[SCAN+rVV10] niobium tin platinum selenide (NbSn2PtSe8) (space group P2/m): volume = 24.9 Å³ per atom
[r²SCAN] CaPtAs (space group P-6m2): volume = 21.4 Å³ per atom
[r²SCAN] silver telluride (Ag3Te) (space group P6_3/mmc): volume = 20.8 Å³ per atom
[PBEsol] Zr3Mn3Ge2Si (space group P-62m): volume = 15.6 Å³ per atom
[HSE06] Y4N2S2Se (space group C2/m): volume = 21.7 Å³ per atom
[rVV10] In2Al2Te5S (space group Cm): volume = 31.9 Å³ per atom
[PET-OMAD-S (machine-learned potential)] tin zirconium selenide (Sn2Zr3Se8) (space group C2/m): volume = 26.9 Å³ per atom
[r²SCAN] Ca4GeTe5 (space group I4): volume = 31.9 Å³ per atom
[MACE-MPA-0 (machine-learned potential)] barium ruthenium oxide (BaRuO4) (space group I4_1/a) (remark: not the ground state): volume = 17.6 Å³ per atom
[Stillinger-Weber (force field)] Hg2SeTe (space group P3m1): volume = 30.8 Å³ per atom
[BEEF-vdW] NbVCrCo intermetallic (space group I4/mmm): volume = 13.5 Å³ per atom
[SG4] BaYTe2H (space group P4/mmm): volume = 29.9 Å³ per atom